Calculated properties

compound & case & functional & normal translational energy of AlO at t = 7.67 fs [eV] & normal translational energy of AlO at t = 15.41 fs [eV] & normal translational energy of AlO at t = 23.23 fs [eV] & normal translational energy of AlO at t = 32.59 fs [eV] & normal translational energy of AlO at t = 42.27 fs [eV] & normal translational energy of AlO at t = 53.71 fs [eV] \\
\hline
initially clean Al(111) surface with O at a coverage of 1.2 × 10¹⁴ cm⁻² & recoil ejection of AlO from the surface, whole AlO group kicked away from the surface along its normal, ligands shared with neighbours included, 9 Al-Al and 2 O-Al surface bonds, Al 0.76 Å below the topmost atom, 0.83 nm² slab cell at 0 K, single trajectory, 11.1 eV recoil & r2SCAN molecular dynamics & 10.21 & 8.68 & 7.34 & 6.16 & 5.20 & 4.17 \\